Simulation summary

We ran DFT (r2SCAN) on In2GaSb3 (P3m1) and found that its bulk modulus is 46 GPa.
When Ni₂AuSbO₄ (#10) is calculated with MACE-MPA-0 (machine-learned potential), the bulk modulus is 111 GPa.
We ran MACE-MPA-0 (machine-learned potential) on AlGaBN₃ (#156) and found that its bulk modulus is 215 GPa.
When Be₄HgTe₅ (#82) is calculated with PET-OMat-S (machine-learned potential), the bulk modulus is 51 GPa.
We ran DFT (PBEsol) on GeSi₂ (#74) and found that its bulk modulus is 85 GPa.
We ran PET-OMAD-S (machine-learned potential) on Sn₂GePb₅ (#25) and found that its bulk modulus is 34 GPa.
We ran DFT (PBEsol) on Ca6SnBiN2 (Fm-3m) and found that its bulk modulus is 59 GPa.
When Ga₃In₄As₇ (#160) is calculated with PET-OMat-S (machine-learned potential), the bulk modulus is 51 GPa.